We ran r2SCAN+SOC on Zr₂Ge [P4/nmm, #129] and found that its density of electronic states g(E) within roughly 0.2 eV on either side of the Fermi level is 0.634 states/eV per atom.

We ran GGA-PBEsol on Ga₃BN₂P₂ [P-4m2, #115] (remark: doubtful: the gap is so narrow that the bands may be inverted) and found that its harmonic average of the effective mass of holes over crystal directions is 0.213 mₑ.